Crystal & Symmetry & Theory & Formation enthalpy [eV per atom] \\
\hline
IrPtNi2Si4 & Pm & PET-OMat-S (machine-learned potential) & -0.59 \\
ordered Al$_{0.5}$Ga$_{0.5}$As & Ima2 & PET-OMat-S (machine-learned potential) & -0.41 \\